ordered SiSe0.5S1.5 in No. 164 / r2SCAN+D4 / volume: 19.2 Å³/atom
LuSbS4 in No. 15 / SevenNet-0 (machine-learned potential) / lowest optical phonon at the zone centre (negative if imaginary): 65.91 cm⁻¹
Zn4SeS2Te in No. 82 / HISS+SOC / calculated band gap: 2.85 eV
Li2TiTeO6 in No. 146 / DFT (PBEsol) / mean electronic relative permittivity: 4.308 / long-wavelength refractive index (mean over directions): 2.075 / birefringence (extraordinary less ordinary index): -0.392
ScAl5N6 in No. 156, +3% (0001) biaxial strain, out-of-plane dimension fixed / r2SCANh / calculated smallest direct gap: 4.206 eV
Hf2SnPbO8 in No. 5 / SOGGA / calculated band gap: 1.95 eV
ordered Ba0.75Ca0.25 in No. 123, same cell size and shape as Ba3Sr / DFT (r2SCAN) (remark: doubtful) / phonon-limited resistivity at 300 K: 126.8 μΩ cm
B20 NiSi in P213 / DFT (PBEsol) / lowest optical phonon at the zone centre (negative if imaginary): 116.4 cm⁻¹
Mg2CdZn3S6 in P3m1 / DFT (PBEsol) / bulk modulus: 67 GPa
Co2NiSi6 in No. 164 / mBEEF / density of states within about 0.2 eV of the Fermi level: 0.204 states/eV per atom
TiIr2Ga in I4/mmm / hybrid DFT (HSE06) / lowest optical phonon at the zone centre (negative if imaginary): 123.1 cm⁻¹
W2IrCuAl2 in F222 / DFT (PBEsol) / bulk modulus: 225 GPa